formula & symmetry & functional & remark & result \\
\hline
CaTe(100) on top of KInTe2(211) & - & r2SCAN+rVV10 with HSE06 band edges & - & valence band offset (film relative to the substrate) 0.242 eV; conduction band offset (film relative to the substrate) 0.656 eV \\
β-Al0.75In0.25GaO3/β-(Al0.75Ga0.25)2O3 on a (−201) β-AlGaO3 substrate & - & a dielectric-dependent hybrid with spin–orbit coupling & this method failed a lab check: barrier for holes & valence band offset (first layer relative to the second layer) 0.512 eV \\
MgO(100)/SiO2(001) (I-42d) junction & - & r2SCAN+rVV10 & - & shortest nearest-neighbour distance across the interface 1.64 Å; interfacial dipole -3.58 eV \\
Hg0.6875Zn0.1875Cd0.125S0.0625Te0.9375/Hg0.375Cd0.625Se0.5625Te0.4375 on a (001) CdTe substrate & - & HSE06 with spin–orbit coupling & - & conduction band offset (second layer relative to the first layer) -0.000338 eV; valence band offset (first layer relative to the second layer) 0.297 eV; calculated bandgap of the first layer 0.119 eV; calculated bandgap of the second layer 0.416 eV \\
I-42d SiO2(110) on P21 HfZrO4(001) [ferroelectric hafnia (100)] & - & r2SCAN+rVV10 with HSE06 band edges & - & valence band offset (film relative to the substrate) -1.17 eV; conduction band offset (film relative to the substrate) 0.937 eV \\
V2W2Re & I4/mmm, #139 & DFT-r2SCAN & - & formation enthalpy -0.24 eV/atom \\
F-43m GaN(110) on P-4m2 Si3Ge(112) [diamond structure (110)] & - & r2SCAN+rVV10 with HSE06 band edges & - & valence band offset (film relative to the substrate) -2.16 eV; conduction band offset (film relative to the substrate) 0.0152 eV \\
ScPO4(100) (zircon type)–Mo(110) interface & - & r2SCAN+rVV10 & this method failed a lab check: a work of adhesion's change between two substrates & work of separation 1.07 J m-2; Wad (capped at 2γ_metal) 1.07 J m-2; contact angle 133 degrees \\